| crystal | symmetry | case | functional | remark | result |
|---|---|---|---|---|---|
| Mg14MnBi | P-6m2 | neutral Mg vacancy (next to 12 Mg), 32-atom supercell | r2SCAN meta-GGA | - | D(E) averaged from about 0.4 eV below to about 0.4 eV above EF 0.435 states/eV per atom; electron spin polarization in an energy window around EF -11.85 %; net μ_spin per cell 7.86 μB; largest atomic spin magnetic moment 4.378 μB |
| Sc2AsTe | R-3m | Se incorporated on the Te sublattice, site fraction 1/7 | HISS | - | D(E) averaged from about 0.4 eV below to about 0.4 eV above EF 0.349 states/eV per atom |
| TaNb9C5 | P3m1 | - | HISS | - | D(E) averaged from about 0.4 eV below to about 0.4 eV above EF 0.228 states/eV per atom |
| Hf2Ta2S5Se3 | P3m1 | neutral Se vacancy (site 1 of 3), 36-atom cell | HSE06+D3(BJ) | doubtful: the cell's symmetry or starting geometry may have kept it from a lower structure | D(E) averaged from about 0.4 eV below to about 0.4 eV above EF 0.405 states/eV per atom |
| RuRhNiAl3 | P4mm | - | HSE06 hybrid DFT | - | D(E) averaged from about 0.4 eV below to about 0.4 eV above EF 0.188 states/eV per atom |
| Y7In2Se3 | C2/m | - | r2SCAN meta-GGA | - | D(E) averaged from about 0.4 eV below to about 0.4 eV above EF 0.758 states/eV per atom |
| Co4Ni2Cu | P3m1 | Ru incorporated on the Co sublattice (site 6 of 8), with 12.5% ruthenium | HSE06 hybrid DFT | - | D(E) averaged from about 0.4 eV below to about 0.4 eV above EF 0.418 states/eV per atom; electron spin polarization in an energy window around EF -35.81 %; largest atomic spin magnetic moment 2.103 μB |
| Sc5InAl2 | I4/mcm | - | HSE06 hybrid DFT | - | D(E) averaged from about 0.4 eV below to about 0.4 eV above EF 0.660 states/eV per atom |
| LaNiGe2 | Pnma | - | HSE06 hybrid DFT | - | D(E) averaged from about 0.4 eV below to about 0.4 eV above EF 0.315 states/eV per atom |
| Pd2Si | Fm-3m | Bi incorporated on the Si sublattice, site fraction 1/8 | revTPSS | - | D(E) averaged from about 0.4 eV below to about 0.4 eV above EF 0.518 states/eV per atom |
| Ru5Sn7 | I4mm | Bi incorporated on the Sn sublattice (site 3 of 3), with 4.76% bismuth | HSE06 hybrid DFT | doubtful: the average over energy may be far from the value at the Fermi level itself, and can even change the other way | D(E) averaged from about 0.4 eV below to about 0.4 eV above EF 0.505 states/eV per atom |
| InBi4Se7 | P-3m1 | neutral native In interstitial, 36-atom supercell | r2SCAN+D3(BJ) | - | D(E) averaged from about 0.4 eV below to about 0.4 eV above EF 0.251 states/eV per atom |
| BaZn2Bi2 | P-3m1 | Cd substituting for Zn, 1 in 12 | r2SCAN meta-GGA | - | D(E) averaged from about 0.4 eV below to about 0.4 eV above EF 0.073 states/eV per atom |
| La5Ga2Sn | I4/mcm | neutral Ga antisite on the Sn site, 32-atom supercell | WC | - | D(E) averaged from about 0.4 eV below to about 0.4 eV above EF 1.200 states/eV per atom |
| Ta4AuC2P | P-6m2 | - | rSCAN | - | D(E) averaged from about 0.4 eV below to about 0.4 eV above EF 0.351 states/eV per atom |
| Ba6Ag5Ga | C2/m | neutral Ag vacancy (site 3 of 3), 24-atom supercell | r2SCAN meta-GGA | - | D(E) averaged from about 0.4 eV below to about 0.4 eV above EF 0.790 states/eV per atom |
| Ta3NbW2Ru2 | Pmm2 | neutral W antisite on the Ta site (site 1 of 3), 32-atom supercell | r2SCAN meta-GGA | - | D(E) averaged from about 0.4 eV below to about 0.4 eV above EF 0.523 states/eV per atom |
| Ca3ZnAl3Sn2 | P31m | In substituting for Sn, 1 in 12 | HSE06 hybrid DFT | - | D(E) averaged from about 0.4 eV below to about 0.4 eV above EF 0.289 states/eV per atom |
| HfRhAl | Pnma | In substituting for Al, 1 in 8 | optPBE-vdW | - | D(E) averaged from about 0.4 eV below to about 0.4 eV above EF 0.503 states/eV per atom |
| Ba4Ca8Al3Pb | Cm | - | HSE06 hybrid DFT | - | D(E) averaged from about 0.4 eV below to about 0.4 eV above EF 0.655 states/eV per atom |
| TaSn3S8 | P-3m1 | As incorporated on the S sublattice (site 4 of 4), site fraction 1/24 | r2SCAN+D3(BJ) | - | D(E) averaged from about 0.4 eV below to about 0.4 eV above EF 0.268 states/eV per atom |
| Hf3S4Te2 | P3m1 | neutral Hf vacancy (site 3 of 3), 36-atom supercell | DFT-LDA | doubtful: the cell, or its vacuum, may be too small for this result | D(E) averaged from about 0.4 eV below to about 0.4 eV above EF 0.249 states/eV per atom |
| Ni9Hf7Ti2 | Cm | - | OFR2 | - | D(E) averaged from about 0.4 eV below to about 0.4 eV above EF 0.959 states/eV per atom |
| Pd12AuBi3 | P4/mmm | Cu incorporated on the Pd sublattice (site 2 of 5), site fraction 1/24 | r2SCAN meta-GGA | - | D(E) averaged from about 0.4 eV below to about 0.4 eV above EF 0.480 states/eV per atom |
| CaCu2Sb2O4Se2 | C2/m | Bi incorporated on the Sb sublattice, site fraction 1/8 | rVV10 | - | D(E) averaged from about 0.4 eV below to about 0.4 eV above EF 0.450 states/eV per atom |
| enargite-type Cu3SbS4 | - | Hf incorporated on the Sb sublattice, site fraction 1/4 | HSE06 hybrid DFT | - | D(E) averaged from about 0.4 eV below to about 0.4 eV above EF 0.301 states/eV per atom |
| Hf3PdNi2Al3 | P-62m | Co incorporated on the Ni sublattice, with 16.7% cobalt | r2SCAN meta-GGA | - | D(E) averaged from about 0.4 eV below to about 0.4 eV above EF 0.397 states/eV per atom |
| BaSi2 | P6/mmm | Cr incorporated on the Si sublattice, site fraction 1/24 | PBEsol+SOC | - | D(E) averaged from about 0.4 eV below to about 0.4 eV above EF 0.511 states/eV per atom; net μ_spin per cell 3.665 μB; largest atomic spin magnetic moment 3.443 μB; maximum absolute local orbital moment 0.018 μB |
| Sr3PdSn3Bi2 | P31m | neutral Sn antisite on the Bi site, 27-atom supercell | rSCAN | - | D(E) averaged from about 0.4 eV below to about 0.4 eV above EF 0.439 states/eV per atom |
| L12 TiRh3 | - | Sb incorporated on the Rh sublattice, site fraction 1/24 | r2SCAN+SOC | - | D(E) averaged from about 0.4 eV below to about 0.4 eV above EF 0.729 states/eV per atom |
| Mg2ZnGa9 | P4/mmm | Sn incorporated on the Ga sublattice (site 3 of 4), site fraction 1/18 | r2SCAN meta-GGA | - | D(E) averaged from about 0.4 eV below to about 0.4 eV above EF 0.322 states/eV per atom |
| NbWMo2C2 | P21 | - | DFT (PBEsol) | - | D(E) averaged from about 0.4 eV below to about 0.4 eV above EF 0.492 states/eV per atom |